compound & space group & functional & density of states at the Fermi level [per eV per atom] \\
\hline
Cu$_{2}$C$_{2}$N$_{3}$H$_{2}$Cl$_{2}$ & Imma, orthorhombic & r2SCAN & 0.057 \\
NbLa$_{6}$O$_{12}$ & R-3, rhombohedral & r2SCAN & 0.52 \\
Nb4V2C3P3 & C2/c & r2SCAN & 0.39 \\
CuPdSi & P4/nmm, tetragonal & r2SCAN & 0.35 \\
Fe$_{8}$Mn$_{4}$Y & I4/mmm, tetragonal & r2SCAN & 0.76 \\
TbOs2 & P63/mmc & r2SCAN & 0.99 \\
SnIn$_{3}$Au$_{2}$ & R3m, rhombohedral & r2SCAN & 0.34 \\
FeCr$_{3}$W$_{2}$ & R-3m, rhombohedral & r2SCAN & 0.92 \\
IrSr & R-3m, rhombohedral & r2SCAN+rVV10 & 0.73 \\
ZnAuNb$_{4}$C$_{2}$ & P-6m2, hexagonal & r2SCAN & 0.52 \\
Pd$_{3}$S$_{8}$ & R-3, rhombohedral & r2SCAN & 0.39 \\
Ag$_{5}$Pt$_{5}$Ca$_{2}$ & Pmmm, orthorhombic & r2SCAN & 0.32 \\
Bi$_{2}$NbTi$_{8}$ & C2/m, monoclinic & r2SCAN & 0.44 \\
CeMgSn2 & I-42m & r2SCAN & 0.23 \\
NdIrGe & Pnma & r2SCAN & 0.56 \\
GaPt$_{2}$Sc$_{6}$ & Immm, orthorhombic & r2SCAN & 0.78 \\